Computed values

- lead molybdenum oxide (PbMoO₄) in C2/c, neutral V_O center, 24 atoms per supercell: DFT (PBEsol) mean outward shift of the defect site's first shell of neighbours 0.180 Å, largest shift of a host atom 0.819 Å
- CuPt-type GaInP₂, neutral Ga_In center, 28 atoms per supercell: DFT (PBE) mean outward shift of the defect site's first shell of neighbours -0.139 Å, largest shift of a host atom 0.146 Å
- PbCdSe2 in P3m1, neutral Cd-on-Pb antisite (site 2 of 2), 32-atom cell: rev-vdW-DF2 mean outward shift of the defect site's first shell of neighbours 0.119 Å, largest shift of a host atom 0.362 Å
- VMoS₂Se₂ in P3m1, neutral Mo_Se center (next to 3 V), 24 atoms per supercell: rev-vdW-DF2 mean outward shift of the defect site's first shell of neighbours 0.115 Å, largest shift of a host atom 0.396 Å
- MgZnSe2 in P3m1, neutral Mg vacancy, 36-atom cell: DFT (PBEsol) mean outward shift of the defect site's first shell of neighbours -0.214 Å, largest shift of a host atom 0.253 Å
- Sn₂Si₃Ge₅ in C2, neutral V_Sn center, 30 atoms per supercell: DFT (PBEsol) mean outward shift of the defect site's first shell of neighbours -0.465 Å, largest shift of a host atom 0.566 Å
- barium manganese oxide (Ba₃Mn₂O₈) in R-3m, neutral V_O center (5-fold site), 26 atoms per supercell: r2SCAN meta-GGA mean outward shift of the defect site's first shell of neighbours 0.850 Å, largest shift of a host atom 0.851 Å
- Ni-Cu-Al compound NiCuAl₂ in P4/mmm, neutral Cu_Al center, 32 atoms per supercell: DFT (PBE) mean outward shift of the defect site's first shell of neighbours -0.006 Å, largest shift of a host atom 0.108 Å